First-principles data

Calculations on CH* → C* + H* on Mo(111) with rev-vdW-DF2 yield a C-H distance in the transition state (breaking bond) of 1.49 Å, a magnitude of the transition state's imaginary frequency (rigid slab) of 1096 cm-1, a net Bader charge on the adsorbate in the transition state of -1.26 e and a zero-point correction to the forward barrier of -0.15 eV.